Computed values

crystal	case	method	remark	result
Si vacancy with added 4 H near the interface of pseudomorphic Si0.5Ge0.5 on Si(001)	z = 3.4 Å into Si, with z = 0 at interface 1	HISS	one site in one model; the defect moves or rebonds away from this site; not checked against measurements	binding energy of 4 H atoms with respect to free atoms, positive for bound, Fermi level at the middle of the Si0.5Ge0.5 band gap 12.78 eV
Si vacancy with added 4 H near the interface of HfO2/SiO2 on Si0.75Ge0.25(001) strained to Si	3.1 Å inside Si0.75Ge0.25 from interface 1, the top Si0.75Ge0.25 (001) surface capped by SiO2	HISS	one site in one model; not checked against measurements	binding energy of 4 H relative to free atoms (positive = bound), in charge state 0 before and after 13.14 eV; Eb(4 H), free-atom reference, positive if bound, EF at EV(Si0.75Ge0.25) 13.03 eV